Simulation summary

According to RPBE-D3//r²SCAN+rVV10, TiCl4 adsorbed on monolayer MoS2 (freestanding) (non-dissociative adsorption, θ = 0.72 nm⁻²) (remark: not checked against measurements) has an adsorption energy (negative if bound) of -0.48 eV.
At the r²SCAN+rVV10 level, phenylphosphonic acid adsorbed on pristine W(110) (lateral cell area: 1.13 nm²) shows a shortest distance from the molecule's C to the surface's W of 2.17 Å, a shortest distance from the molecule's O to the surface's W of 2.11 Å, an elongation of the molecule's most stretched C-C bond on adsorption of 7 % and a net Bader charge of the adsorbed molecule of -1.47 e.
At the HSE06 on r²SCAN geometries level, a Ga atom (bonded to 4 O; 3.48 Å from the defect) at an O vacancy holding one H (charge +1; as H on metal; the missing O was bonded to 2 In and 1 Ga; nearest metals Ga at 2.0 Å, In at 2.1 Å, In at 2.7 Å, Ga at 3.0 Å and Zn at 3.3 Å) in InGaZnO4 in a low-density amorphous state at 5.53 g/cm³ (remark: such values missed their lab check; a learned potential made the glass) shows a quadrupole coupling C_Q of ⁷¹Ga of 22.7 MHz.
At the r²SCAN-D4//PBE0-D3(BJ) level, the gas-phase reaction SiF3(NHiPr) → SiHF3 + HN=CMe2 (remark: not checked against measurements) shows an activation enthalpy at 298 K (one step) of 268.3 kJ/mol.